Within diffusion Monte Carlo on cohesion (with LDA's fixed nodes, against r2SCAN+rVV10), Be3N2 (Ia-3) is found to have a DMC correction to the cohesive energy of -0.34 eV per atom. Within diffusion Monte Carlo on cohesion (with LDA's fixed nodes, against r2SCAN+rVV10), ScPS4 (C2/c) is found to have a DMC correction to the cohesive energy of -0.22 eV per atom. Within diffusion Monte Carlo on cohesion (with LDA's fixed nodes, against r2SCAN+rVV10), cristobalite-type BAsO$_{4}$ is found to have a DMC correction to the cohesive energy of -0.05 eV per atom. CaF$_{2}$ (calcium fluoride) (I4$_{1}$/amd, tetragonal) was studied in diffusion Monte Carlo on cohesion (with LDA's fixed nodes, against r2SCAN), where its DMC correction to the cohesive energy equals -0.04 eV per atom. Within diffusion Monte Carlo on cohesion (with LDA's fixed nodes, against r2SCAN), AlAsO$_{4}$ (P3$_{1}$21, trigonal) is found to have a DMC correction to the cohesive energy of 0.05 eV per atom. B2O2S (Cm) was studied in diffusion Monte Carlo on cohesion (with LDA's fixed nodes, against r2SCAN+rVV10), where its DMC correction to the cohesive energy equals -0.14 eV per atom. KClF4 (I4/mcm) was studied in diffusion Monte Carlo on cohesion (with LDA's fixed nodes, against r2SCAN), where its DMC correction to the cohesive energy equals -0.21 eV per atom. MgBe$_{8}$P$_{6}$ (magnesium beryllium phosphide) (P2/m, monoclinic) was studied in diffusion Monte Carlo on cohesion (with LDA's fixed nodes, against r2SCAN), where its DMC correction to the cohesive energy equals -0.27 eV per atom. Zr2I3Br (Pmn21) was studied in diffusion Monte Carlo on cohesion (with LDA's fixed nodes, against r2SCAN+rVV10), where its DMC correction to the cohesive energy equals -0.07 eV per atom. Within diffusion Monte Carlo on cohesion (with LDA's fixed nodes, against r2SCAN), antiperovskite Mg$_{3}$PN is found to have a DMC correction to the cohesive energy of -0.17 eV per atom. Within diffusion Monte Carlo on cohesion (with LDA's fixed nodes, against r2SCAN), Rb$_{3}$SiTe$_{3}$ (C2/m, monoclinic) is found to have a DMC correction to the cohesive energy of 0.12 eV per atom. Si$_{3}$B$_{22}$C$_{4}$ (P1, triclinic) was studied in diffusion Monte Carlo on cohesion (with LDA's fixed nodes, against r2SCAN), where its DMC correction to the cohesive energy equals -0.13 eV per atom. Y$_{2}$Br$_{3}$ (yttrium bromide) (C2/m, monoclinic) was studied in diffusion Monte Carlo on cohesion (with LDA's fixed nodes, against r2SCAN+rVV10), where its DMC correction to the cohesive energy equals -0.07 eV per atom.